formula	symmetry	system	theory	remark	result
Σ53 (6-41)[11-2] symmetric tilt grain boundary in rock-salt TiN	-	-	RPBE	not checked against measurements	ideal work of separation 2.27 J/m2
F_O in amorphous In-Ga-Zn-O (In:Ga:Zn = 4:2:3)	-	O site with d(O–Zn) = 2.08 Å and d(O–In) = 2.11, 2.18, 2.21 Å in the defect-free cell	HSE06 (relaxed in HSE06)	a learned potential made the glass; not checked against measurements; one site in one model	(+/−) transition level below the conduction band -0.91 eV
CoSi2 (cobalt disilicide)	Fm-3m	freestanding (110) thin film (t = 0.38 nm), number of atomic layers N = 2	DFT-r2SCAN	not checked against measurements	excess energy with respect to bulk at 0 K 0.748 eV atom⁻¹; excess energy per unit nominal surface area at 0 K 1.80 J/m2
HNMe2 adsorbed on amorphous SiO2 with 4.1 Si-CH3 per nm²	-	molecular adsorbate, areal density 0.69 nm⁻²	rev-vdW-DF2//r2SCAN+rVV10	not checked against measurements; one small patch, and a learned potential made the glass	E_slab+ads − E_slab − E_ads,free -0.48 eV
monoclinic hafnium dioxide	-	point defect Ta_Hf, charge state +1, free-carrier scattering neglected, defect concentration 1×10²⁰ cm⁻³, lattice parameters a < b < c	PBEsol (partly with r2SCAN force constants) + T-matrix and Boltzmann transport	the same calculation in r2SCAN missed its lab check on dopants that give free carriers; the defect's scattering is probably a little low; the change in the bonds probably reaches beyond the atoms calculated; the host's anharmonic force constants fit less well than usual	lattice thermal conductivity along the a axis at 300 K 12.8 W/(m·K); lattice contribution to the thermal conductivity along [010] at 300 K 14.8 W/(m·K); lattice thermal conductivity perpendicular to the ab plane at 300 K 11.1 W/(m·K)
oxygen-vacancy–hydrogen complex near the amorphous SiO2/amorphous InGaZnO4 interface (model no. 2)	-	a-SiO2 side of interface 2, d = 5.7 Å	DFT-HSE06	one site in one model; the passivant doesn't stay bonded at the defect; its depth differs with its charge; not checked against measurements	binding energy (positive if bound) relative to interstitial H 5.0 Å into the amorphous SiO2, Fermi level at the VBM of amorphous InGaZnO4 0.35 eV
the gas-phase reaction Hf(tBu)4 → HfH(tBu)3 + Me2C=CH2	-	-	ωB97M-V//PBE0-D3(BJ)	not checked against measurements	ΔH_298K for the reaction 94.9 kJ mol⁻¹; ΔG (298 K, 1 bar) 32 kJ mol⁻¹; ΔG (500 K, 1 bar) -9 kJ mol⁻¹; ΔG (700 K, 1 bar) -49 kJ mol⁻¹
zinc-blende GeSi	F-43m	point defect Ba_Ge	DFT-HSE06	a charge may not be stable; not converged with the cell's size	(−/2−) double acceptor level above the valence band 0.83 eV; (−/2−) double acceptor level below the conduction band 0.26 eV
the reaction Rh(acac)(CO)2* → Rh(CO)2* + acac* on Rh(111) precovered with 10.2 Si per nm²	-	1.57 nm² cell, acac: acetylacetonate	optB88-vdW//rev-vdW-DF2	the same calculation in rev-vdW-DF2 missed its lab check on clean surfaces' barriers; it binds differently on the clean surface	TS energy shift, covered minus clean surface, gas-referenced -0.50 eV
alpha-aluminium oxide	-	point defect Pt_Al, in the q = +1 charge state	DFT-r2SCAN	-	Pt off-site displacement Δr 0.07 Å
a single Bi adatom on Ag(111)	-	-	RPBE	the same calculation in r2SCAN+rVV10 missed its lab check on metal adatoms	ΔE_ads from the free atom (negative = exothermic) -1.865 eV
the gas-phase dissociative ionization e⁻ + Si(GeH3)F3 → Si(GeH3)F2 + F⁺ + 2 e⁻	-	-	PBE0-D3(BJ)//ωB97X-D3(BJ)	not checked against measurements	thermochemical onset at 0 K 23.97 eV
ZnO (zinc monoxide)	-	point defect Ga_Zn, charge state +1, free-carrier scattering neglected, defect concentration 1 × 10²⁰ cm⁻³, T = 300 K, RTA	r2SCAN + T-matrix and Boltzmann transport	this method missed its lab check on dopants that give free carriers; the defect's scattering is probably a little low	frequency below which phonons carry 50% of the heat 2.2 THz; phonon MFP at 50% thermal conductivity accumulation 110 nm
polar orthorhombic (Pca21) HfO2 with Al on 6.25% of the cation sites and compensating vacancies on 1.56% of the O sites	-	clamped to the polar phase's (111) plane at -1% biaxial strain, in its own lowest orientation, one quasi-random Hf30Al2O63 cell	r2SCAN+rVV10	not checked against measurements	smallest of the three pseudocubic lattice parameters 4.990 Å; length of the middle pseudocubic axis 5.007 Å; max(a_pc, b_pc, c_pc) 5.201 Å
hydroxylated (-111) surface of monoclinic ZrO2, with 4.5 bridging OH groups per nm²	-	reaction O-[C4H12NSi]* + Zr(NMe2)4 → O-Zr(NMe2)3* + [C4H12NSi]NMe2* (Zr(NMe2)4 = tetrakis(dimethylamido)zirconium) at a full inhibitor layer of bis(dimethylamino)dimethylsilane (bound by SiMe2(NMe2)2 + H* → SiC4H12N* + C2H7N; 2.3 per nm²), simulation cell cross-section 1.33 nm²	optB88-vdW//r2SCAN+rVV10	not checked against measurements; from a constrained structure, not a true saddle; the reference layer relaxed to a lower form	apparent barrier (transition state vs. separated reactants) 3.15 eV; reaction barrier from the adsorbed state 3.96 eV
an isolated pair of neutral Si and Mn atoms	-	lowest electronic state found, spin-unrestricted	scalar-relativistic PBE0	unlike r2SCAN's	net unpaired electron count at an internuclear distance of 1.2 Å 3
one Ir atom adsorbed on bare NiSi(010) (Pnma, b < a and b < c)	-	-	transition-state theory on r2SCAN+rVV10	this method missed its lab check on barriers; the adatom is metastable, as it's lower once it enters or rearranges the surface; probably depends on the cell's size; the thin slab distorts; the surface is metastable, as it has a lower form	hopping rate per path in the second easiest direction at 25 °C 4.1e-41 s⁻¹; hopping rate per path in the second easiest direction at 100 °C 1.8e-30 s⁻¹; hopping rate per path in the second easiest direction at 250 °C 2.5e-18 s⁻¹; hopping rate per path in the second easiest direction at 400 °C 1.4e-11 s⁻¹
gas-phase dissociation GeH3(NHMe) → GeH2(NHMe) + H	-	-	r2SCAN-D4//ωB97X-D3(BJ)	not checked against measurements	bond dissociation energy at 0 K 3.23 eV
gas-phase dissociation AlH3(NEtMe2)⁺ → AlH3⁺ + NEtMe2	-	-	ωB97M-V//ωB97X-D3(BJ)	not checked against measurements	dissociation energy D_0 3.24 eV
a-Si3N4 with 4.3 NH2/nm² and 4.3 NH/nm²	-	reaction N-H* + APTES → N-Si(OEt)2(C3H8N)* + EtOH (APTES = (3-aminopropyl)triethoxysilane), simulation cell cross-section 1.16 nm²	optB88-vdW//r2SCAN+rVV10	r2SCAN+rVV10 missed its lab check on barriers; a higher saddle may lie on the way; crowded by its periodic images; its edge-sharing tetrahedra may be unusually reactive; one patch of a glass that a learned potential made; the slab has a lower form	reaction barrier from the adsorbed state 1.50 eV
gaseous MoPhCl5	-	name: pentachloro(phenyl)molybdenum	binary-encounter-Bethe (BEB) theory on Hartree-Fock orbitals with an ωB97M-V threshold	not checked against measurements; Hartree-Fock's electronic state may differ from DFT's	electron-impact ionization rate constant (Maxwellian EEDF, T_e = 2 eV) 6.3e-16 m³/s; electron-impact ionization rate constant (Maxwellian EEDF, T_e = 3 eV) 5.5e-15 m³/s; electron-impact ionization rate constant (Maxwellian EEDF, T_e = 5 eV) 3.8e-14 m³/s; electron-impact ionization rate constant (Maxwellian EEDF, T_e = 10 eV) 2.1e-13 m³/s
diamond cubic Si	Fd-3m	Mo on Si's site, charge 0, spin 1, about Td symmetry, nucleus: Mo with 4 Si at 2.44 to 2.45 Å, part of the defect and with the most spin	PBEsol on HSE06 geometries	-	net spin within the atom's Voronoi cell 1.538 electrons
vapor-phase conversion of Ta(CH3)3Cl2 and SiH2Cl2 into Ta(CH3)2Cl3 and SiH2ClCH3 by exchange of ligands	-	-	transition-state theory with Eckart tunneling on PW6B95-D3(BJ)//ωB97X-D3(BJ)	not checked against measurements	log10 k at 100 °C (high-pressure limit, k in cm³ molecule⁻¹ s⁻¹) -33.8; log10 k at 200 °C (high-pressure limit, k in cm³ molecule⁻¹ s⁻¹) -29.9; log10 k at 300 °C (high-pressure limit, k in cm³ molecule⁻¹ s⁻¹) -27.3; log10 k at 400 °C (high-pressure limit, k in cm³ molecule⁻¹ s⁻¹) -25.5
amorphous oxide with a metal composition of In:Ga:Zn = 10:1:1	-	H atom (neighbours In at 1.84 Å (which has 5 O), In at 2.01 Å (3 O); nearest O at 2.69 and 2.73 Å) at an O vacancy holding two H (charge 0; as two H on metals; the missing O was bonded to 3 In; nearest metals In at 1.7 Å, In at 2.3 Å, In at 2.3 Å, In at 3.1 Å and In at 3.6 Å)	HSE06 on r2SCAN geometries	such values missed their lab check, which had only other elements; a learned potential made the glass	²H quadrupole coupling C_Q (eQV_zz/h) 0.051 MHz; quadrupole asymmetry parameter η 0.38
Cu2O(100) surface bearing 5.6 bridging OH groups per nm², representing the native oxide of copper	-	reaction O-H* + Zr(NMe2)4 → O-Zr(NMe2)3* + HNMe2 (Zr(NMe2)4 = tetrakis(dimethylamido)zirconium), 1.43 nm² periodic slab, gas held at 10 Pa	transition-state theory on rev-vdW-DF2//r2SCAN+rVV10	this method missed its lab check on sticking probabilities; a higher saddle may lie on the way; an upper limit; no saddle was found	base-10 logarithm of the reactive sticking coefficient, 250 °C 0.0
reactant complex of the gas-phase ligand exchange WOCl4 + SiH3N(CH3)2 → WO(N(CH3)2)Cl3 + SiH3Cl	-	spin multiplicity 1	ωB97M-V//ωB97X-D3(BJ)	not checked against measurements	enthalpy minus the summed enthalpies of the isolated reactants, all at 298 K -65.9 kJ mol⁻¹
GaN (gallium mononitride)	-	point defect K_Ga, spin magnetic moments of 1 and 2 μB in charge states +1 and 0, respectively	DFT-r2SCAN	the spin is unsure; may be a broken-symmetry spin state	generalised configuration coordinate offset ΔQ between the +1 and 0 charge states 1.84 amu^½ Å; largest atomic displacement between the +1 and 0 charge states 0.14 Å
SiH2(NHtBu)2 adsorbed on bare Mo(110)	-	coverage 0.65 per nm², reacted: split into SiC8H21N2 (on Mo) and H (on Mo), 1 Si-H bond opened	rev-vdW-DF2	the same calculation in r2SCAN+rVV10 missed its lab check; other products may be lower	energy change on reactive adsorption of the gas-phase molecule (negative if exothermic) -3.63 eV
AlY2Ge3	Pnma	relaxed using the r2SCAN functional, b the shortest axis and c the longest	DFT-r2SCAN	-	mean Fermi velocity v_F 4.77 ×10⁵ m/s
Rh2Si	Pnma	off-center C on Si's site	DFT-r2SCAN	not checked against measurements	relative formation energy of C (most stable site = 0) under extreme Rh-rich conditions, at which a native defect forms at no energy cost 0.00 eV; relative formation energy of C (most stable site = 0) under extreme Si-rich conditions, at which a native defect forms at no energy cost 1.21 eV; defect formation energy relative to the lowest-energy C site, with chemical potentials halfway between their extremes 0.00 eV
amorphous InGaZnO4 cooled from the melt at 270 K/ps	-	O atom (neighbours Zn at 1.93 Å (which has 4 O), Zn at 2.05 Å (4 O), In at 2.18 Å (6 O), In at 2.39 Å (6 O); 2.59 Å from the defect) at an O vacancy (charge 0; the missing O was bonded to 1 In, 1 Ga and 2 Zn; nearest metals Ga at 1.5 Å, Zn at 1.8 Å, In at 2.3 Å, Zn at 2.6 Å and Ga at 3.4 Å)	DFT-r2SCAN	not checked against measurements; a learned potential made the glass; the structure isn't a minimum in HSE06; includes a lasting rearrangement of the glass; with the core hole its sign may differ	initial-state ΔBE(O 1s) vs. the O mean in the defect-free film 0.08 eV; O 1s BE shift (initial state only, same atom, defective minus pristine) 0.61 eV
Si44N62H26 model of a-SiN:H with 20% hydrogen content	-	reaction Si-N + H2O → Si-OH + H-N of one molecule with one Si-N bond, attack on Si bonded to 4 N, cleaving one typical 1.71 Å bond to N that links 3 Si, at 111° and 131° to that bond	rev-vdW-DF2 on r2SCAN+rVV10 geometries	not checked against measurements; the glass is a bond-switching model	energy of the unreacted molecule adjacent to the bond vs. the isolated molecule and guest-free glass 0.52 eV